DFT results

At the HSE06 hybrid DFT level, hydrogen replacing nitrogen (H_N) in β-Si3N4 (space group No. 176) (on the 2c site with 3 Si neighbours at a mean 1.73 Å) shows a nearest-neighbour H–Si distance, charge state 0 of 1.42 Å, an off-centre displacement of the H atom at charge 0 of 0.70 Å, a nearest-neighbour H–Si distance, charge state -2 of 1.58 Å and an off-centre displacement of the H atom at charge -2 of 1.26 Å.